DFT results

According to GGA-PBEsol, AsCa2NZn [P21/m] has an enthalpy of formation of -0.92 eV per atom.
According to PET-MAD-S 1.6 (machine-learned potential), the V-Sn compound V5Sn [Cmmm] has an enthalpy of formation of -0.06 eV per atom.
According to HSE06, La4Sc2O9 (lanthanum scandium oxide) [P-3m1] has an enthalpy of formation of -3.44 eV per atom.
According to r2SCAN+SOC, Cd4HgSSe4 [R3m] has an enthalpy of formation of -0.67 eV per atom.